Simulation summary

At the DFT-PBEsol level, Ta$_2$WO$_8$ (tantalum tungsten oxide) (Cm) (+0.75% equibiaxial strain in (001)) shows a calculated minimum direct band gap of 1.964 eV.
According to DFT-HSE06, calcium metasilicate (Imma) has a calculated minimum direct band gap of 6.037 eV.
According to r2SCANh, Cd$_2$OS (P3m1) has a calculated minimum direct band gap of 0.502 eV.
At the DFT-r2SCAN level, Cu2SiSeTe2 (Cmc21) shows a calculated minimum direct band gap of 0.669 eV.